{"compound": "Ni6GaSi", "space_group": "P4/mmm", "method": "r2SCAN meta-GGA", "bulk modulus B0 [GPa]": 220}
{"compound": "orthorhombic Ac2PuO6", "space_group": "No. 58", "method": "r2SCAN meta-GGA", "bulk modulus B0 [GPa]": 80}
{"compound": "monoclinic Sr3Cd2Sb4", "space_group": "No. 12", "method": "r2SCAN meta-GGA", "bulk modulus B0 [GPa]": 37}
{"compound": "monoclinic MgBe2Te3", "space_group": "No. 9", "method": "r2SCAN+rVV10", "bulk modulus B0 [GPa]": 52}
{"compound": "CaTb3Mn4O12", "space_group": "Pm", "method": "r2SCAN meta-GGA", "bulk modulus B0 [GPa]": 194}
{"compound": "orthorhombic Ni3Cu13", "space_group": "No. 38", "method": "r2SCAN meta-GGA", "bulk modulus B0 [GPa]": 174}
{"compound": "NaV4O8", "space_group": "Cm", "method": "r2SCAN+U", "bulk modulus B0 [GPa]": 100}
{"compound": "double perovskite Ca2MgWO6", "method": "r2SCAN meta-GGA", "bulk modulus B0 [GPa]": 150}
{"compound": "rock-salt GaP", "space_group": "No. 225", "method": "r2SCAN meta-GGA", "bulk modulus B0 [GPa]": 99, "experiment": "GaP (cubic, F-43m): bulk modulus = 89 GPa"}
{"compound": "hexagonal Sc2O2Se", "space_group": "No. 194", "method": "r2SCAN meta-GGA", "bulk modulus B0 [GPa]": 138}
{"compound": "tetragonal FeCo4Ni4", "space_group": "No. 139", "method": "r2SCAN meta-GGA", "bulk modulus B0 [GPa]": 216}
{"compound": "Th2C2Se", "space_group": "C2/c", "method": "r2SCAN meta-GGA", "bulk modulus B0 [GPa]": 102}